Computed values

Ca4F10Mn (R-3m)
functional: r2SCAN+U
⟨μ_spin(Mn)⟩ including induced moments: 5 μ_B

AgCl6Cs2Ga (Fm-3m)
functional: r2SCAN+rVV10
computed minimum direct band gap: 1.44 eV